Mg3Au6Cd (No. 11); r2SCAN meta-GGA; bulk modulus K: 104 GPa
GdFe2GeC (No. 63); r2SCAN meta-GGA; bulk modulus K: 133 GPa
NiSbTe (P213); r2SCAN meta-GGA; bulk modulus K: 87 GPa
NiV2O6 (No. 15); r²SCAN+U+rVV10; bulk modulus K: 73 GPa
Heusler Ni2MnSb (No. 225); r2SCAN meta-GGA; bulk modulus K: 149 GPa
V5B6 (Cmmm); DFT (PBEsol); bulk modulus K: 293 GPa
Ti2ON2 (P1); r2SCAN meta-GGA; bulk modulus K: 231 GPa
AuIn17Se27 (No. 1); r²SCAN+rVV10; bulk modulus K: 30 GPa
Co2Rh3 (No. 166); r2SCAN meta-GGA; bulk modulus K: 237 GPa
LiNi4Zn3 (No. 47); r2SCAN meta-GGA; bulk modulus K: 145 GPa
ZnGaSnSb3 (No. 8); r²SCAN+rVV10; bulk modulus K: 52 GPa
Ca2SiN2 (No. 135); r2SCAN meta-GGA; bulk modulus K: 92 GPa